crystal & case & method & remark & isotropic ²⁹Si hyperfine parameter A_iso [MHz] & anisotropic HF interaction constant b for ²⁹Si (defined by A∥ = a + 2b) [MHz] \\
\hline
silicon & defect pair of an Au substitutional and interstitial H, charge 0, spin 1, about Cs symmetry, nucleus: Si with 4 Si at 2.36 to 2.37 Å, 6.01 Å from the atom with the most spin, mean of 2 alike & hybrid DFT (HSE06) & the ground state is unsure; the isotropic part lacks core polarization & -10.6 & -2.23 \\